We ran PBEsol ΔSCF on r2SCAN+rVV10 geometries on a C atom (in C4H11HfO2; bonded to 2 H, O and C; one of 2 alike) of the adsorbed product of the step O-Hf(OEt)3* → O-HfH(OEt)2* + MeCH=O (earlier: Hf(OEt)4 monomer binds at O-H and loses OEt as EtOH) on α-cristobalite SiO2(101) with 4.9 single silanols per nm² (coverage 0.61 per nm²) (remark: not checked against measurements; the product may have lower forms) and found that its core-level C 1s binding-energy shift (relative to C bonded to 2 H, O and C in gaseous Hf(OEt)4) is 0.05 eV.